compound  system  theory  CQ(⁴³Ca) [MHz]  asymmetry parameter η  Voronoi spin population of the atom [electrons]  site-projected net spin of s character (PAW sphere) [electrons]  p-orbital spin population in the atom's PAW sphere [electrons]  atomic d spin population ρd (PAW sphere) [electrons]
gallium nitride (GaN)  (Ca_Ga–Si_Ga) defect complex, charge +1, spin 1/2, about C1 symmetry, nucleus: Ca with 4 N at 2.20 to 2.26 Å, part of the defect, 2.26 Å from the atom with the most spin  DFT-HSE06  -2.75  0.32  0.043  0.005  0.011  0.027